Simulation summary

r2SCAN+rVV10 run on hydroxylated monoclinic HfO2(-111), with 2.3 terminal OH, 2.3 bridging OH and 2.3 H2O per nm², N atom (in C8H25N4Sn; bonded to 2 C and Sn, and to Hf of the surface) of reacted Sn(NMe2)4 (turned into C8H25N4Sn (with H from the slab, on Hf and O)), coverage 0.76 per nm² (remark: other products may be lower) finished: bond distance R(N–C) = 1.48 Å, bond distance R(N–Sn) = 2.26 Å, N–Hf bond length to the surface = 2.48 Å, z coordinate relative to the highest non-hydrogen atom of the slab without adsorbate = 0.6 Å
r2SCAN+rVV10 run on dried amorphous SiO₂ substrate with exposed, strained silicon sites and 1.4 × 10¹⁴ free OH groups per cm², N atom (bonded to 2 C and Si, and to Si of the surface) of intact adsorbed SiH2(NEt2)2, at a coverage of 0.69/nm² (remark: one small patch, and a learned potential made the glass; the surface is metastable, as it has a lower form; at best metastable, as a reacted form is lower) finished: bond distance R(N–C) = 1.52 Å, bond distance R(N–Si) = 1.86 Å, N–Si bond length to the surface = 1.94 Å, z coordinate relative to the highest non-hydrogen atom of the slab without adsorbate = 0.3 Å